Calculated properties

According to HSEsol, the (100) facet of Rb₂CaCl₂I₂ (space group I4/mmm) (13.3 Å thick film) (remark: doubtful: it includes the strain energy of another functional's geometry) has a surface formation energy of 0.20 J/m².
At the HSE06 level, the (11-20) facet of K₄ZnSb₂ (space group R-3m) (11.9 Å thick film) shows a surface formation energy of 0.25 J/m².
According to HISS, the (10-10) surface of PbSnS2 (space group P-3m1) (4.7 Å film) (remark: doubtful: it includes the strain energy of another functional's geometry) has a surface formation energy of 0.14 J/m².
According to PBEsol, the (11-20) surface of HfZrTi2N4 (space group R-3m) (7.8 Å film) has a surface formation energy of 2.95 J/m².
At the r²SCAN+D3(BJ) level, the (101) facet of AgCu₉ (space group P4/m) (12.2 Å thick film) (remark: doubtful: it includes the strain energy of another functional's geometry) shows a surface formation energy of 2.27 J/m².
At the r2SCAN level, the (001) facet of SrMgAu (space group Pnma) (8.9 Å thick film) shows a surface formation energy of 0.70 J/m².
At the HSE06 level, the (11-20) facet of In₃AlSb₄ (space group P3m1) (11.3 Å thick film) shows a surface formation energy of 0.37 J/m².
At the TM level, the (001) facet of Mg₄PdBi (space group C2/c) (5.3 Å thick film) (remark: doubtful: it includes the strain energy of another functional's geometry) shows a surface formation energy of 0.89 J/m².
According to PBEsol, the (001) facet of W₂Mo₈Cr (space group C2/m) (13.4 Å thick film) has a surface formation energy of 3.81 J/m².
At the PBEsol level, the (100) facet of Mn₃Fe (space group I4/mmm) (3.5 Å thick film) (remark: doubtful) shows a surface formation energy of 3.37 J/m².
At the r2SCAN level, the (100) facet of AuCu₂In₄ (space group C2/m) (7.1 Å thick film) shows a surface formation energy of 0.89 J/m².
At the LDA level, the (11-20) facet of In₃Ga₂P₂Sb₃ (space group R3m) (4.3 Å thick film) (remark: doubtful: it includes the strain energy of another functional's geometry) shows a surface formation energy of 0.48 J/m².
At the PBEsol level, the (10-10) facet of LiInSe₂ (space group R-3m) (6.7 Å thick film) shows a surface formation energy of 0.46 J/m².
At the PET-OMat-S (machine-learned potential) level, the (001) facet of KTlCl₄ (space group I4₁/a) (3.8 Å thick film) shows a surface formation energy of 0.06 J/m².
At the HSE06 level, the (100) facet of RbSrSb (space group P4/nmm) (11.2 Å thick film) shows a surface formation energy of 0.36 J/m².
At the PBEsol level, the (110) facet of Ca₂BiAs (space group P4/mmm) (7.5 Å thick film) shows a surface formation energy of 0.53 J/m².
According to HSE06, the (110) facet of TiVCrMn (space group P4mm) (8.2 Å thick film) (remark: doubtful: it includes the strain energy of another functional's geometry) has a surface formation energy of 2.98 J/m².
According to r2SCAN, the (101) facet of scheelite CaWO₄ (14.2 Å thick film) (remark: doubtful: the cell isn't fully relaxed) has a surface formation energy of 0.70 J/m².
At the PET-OMat-S (machine-learned potential) level, the (11-20) surface of Pt2PdNi4 (space group R3m) (4.0 Å film) shows a surface formation energy of 1.97 J/m².
According to MS0, the (001) facet of CaGeO₃ (space group C2/c) (10.7 Å thick film) (remark: doubtful: it includes the strain energy of another functional's geometry) has a surface formation energy of 0.80 J/m².
At the PBEsol level, the (100) facet of TaRh₂ (space group Cmmm) (7.8 Å thick film) shows a surface formation energy of 3.03 J/m².
According to SevenNet-0+D3(BJ) (machine-learned potential), the (001) facet of SnGeO₄ (space group C2/m) (22.3 Å thick film) has a surface formation energy of 0.61 J/m².
According to HSE06, the (100) facet of Ag₂In₃ (space group C2/m) (9.0 Å thick film) (remark: doubtful: it includes the strain energy of another functional's geometry) has a surface formation energy of 0.38 J/m².
At the r²SCAN+SOC level, the (100) surface of CuGe2As3 (space group Imm2) (7.9 Å film) shows a surface formation energy of 0.69 J/m².
According to PBEsol, the (11-20) facet of Cd₃Zn₂Se₂Te₃ (space group R3m) (6.5 Å thick film) has a surface formation energy of 0.32 J/m².
According to PBEsol+SOC, the (001) surface of HoTiGe (space group P4/nmm) (7.6 Å film) has a surface formation energy of 0.68 J/m².
At the SevenNet-0 (machine-learned potential) level, the (110) surface of TiRuRhIn (space group F-43m) (8.8 Å film) shows a surface formation energy of 1.27 J/m².
According to BEEF-vdW, the (11-20) surface of Mg3TiRh4 (space group R-3m) (10.9 Å film) (remark: doubtful: it includes the strain energy of another functional's geometry) has a surface formation energy of 1.68 J/m².
According to PBEsol, the (100) facet of GdCo₂B₂C (space group I4/mmm) (5.3 Å thick film) has a surface formation energy of 2.49 J/m².
At the MACE-MPA-0 (machine-learned potential) level, the (100) facet of Mn₅Ge (space group Cmmm) (7.4 Å thick film) shows a surface formation energy of 2.29 J/m².
According to PBEsol, the (10-10) facet of Hf₆CuAs₂ (space group P-62m) (6.3 Å thick film) has a surface formation energy of 1.97 J/m².
According to r²SCAN+SOC, the (101) facet of LaPd₄In₂ (space group I4/mmm) (13.1 Å thick film) has a surface formation energy of 1.10 J/m².